harmonic transition-state theory on optB88-vdW//rev-vdW-DF2 gives the dissociation of adsorbed CH3C(CH3)NC(CH3)(O)O into adsorbed CH3C(CH3)NC(CH3)O and O on Cu(111) (remark: the same calculation in rev-vdW-DF2 missed its lab check on barriers) a log10 k_fwd (s⁻¹) at 200 °C of 10.4, a log10 k_fwd (s⁻¹) at 300 °C of 10.9, a log10 k_fwd (s⁻¹) at 400 °C of 11.3 and a log10 of the reverse rate constant in s⁻¹ at 300 °C, per site at unit coverages of 11.1.

ωB97M-V//ωB97X-D3(BJ) predicts that the gas-phase dissociation ZnMe⁺ → Zn⁺ + CH3 (remark: not checked against measurements) has a dissociation energy D_0 of 2.83 eV.

RPBE on rescaled r²SCAN geometries gives a freestanding 2.37-nm-thick (100)-oriented thin film of cubic molybdenum (Mo) [Im-3m] (15-atomic-layer film with current flowing along [001] at 300 K) (remark: not checked against measurements) a ballistic conductance per width G/W at -0.2 eV relative to the Fermi level of 23.8 G₀/nm, a ballistic conductance per width G/W at -0.1 eV relative to the Fermi level of 22.6 G₀/nm, a ballistic conductance per width G/W at +0.1 eV relative to the Fermi level of 25.7 G₀/nm and a ballistic conductance per width G/W at +0.2 eV relative to the Fermi level of 28.3 G₀/nm.

transition-state theory on r²SCAN+rVV10 (no better than guessing on published processes) gives the initial uptake of tetrakis(dimethylamido)zirconium after the inhibitor (dimethylamino)trimethylsilane (100 Pa; a full layer wherever it stays) on bare TiN(100) versus hydroxylated monoclinic ZrO2(-111), with 4.5 bridging OH per nm² (partial pressure of the precursor: 10 Pa) (remark: this method missed its lab check on sticking probabilities; first steps on ideal surfaces, not a film's selectivity; this approach missed its lab check on selectivity) a log₁₀ of the uptake selectivity ratio, TiN(100) over ZrO2, at 150 °C of 45.6.